Simulation summary

DD-PBE0 predicts that Ca substituting for Al at the (10-14) twin boundary in corundum Al2O3 (charge -1, one solute atom per 0.67 nm²) (remark: not checked against measurements; no finite-size charge correction; the two grains differ in potential) has a minimum segregation energy over all sites, relative to a substitutional site in bulk Al2O3 (negative if bound) of -2.01 eV.